DFT results

adsorbate-free Mo (110) facet, surface Mo atom (bonded to 10 Mo, and to Al of the adsorbate; 0.1 Å below the adsorbate-free surface's top heavy atom) beside intact adsorbed AlMe2(OiPr), 0.89 nm⁻² coverage
functional: PBEsol ΔSCF on r2SCAN+rVV10 geometries
remark: its lab check passed, but had no case like this; at best metastable, as a reacted form is lower
Mo 3d5/2 BE (vs. EF, one-point calibration to experiment): 227.44 eV
Mo 3d5/2 BE shift from the substrate signal: -0.46 eV